Calculations on the C_Si-Sb_Si complex in silicon-I (charge 0, spin 1/2, about C3v symmetry, nucleus: Si with 4 Si at 2.34 to 2.36 Å, 6.38 Å from the atom with the most spin, mean of 3 alike) with DFT-HSE06 yield an atomic spin population (Voronoi partitioning) of 0.017 electrons, a s-orbital spin population in the atom's PAW sphere of 0.001 electrons, a p-projected spin magnetization within the atom's PAW sphere of 0.001 electrons and an atomic d spin population ρd (PAW sphere) of 0.002 electrons.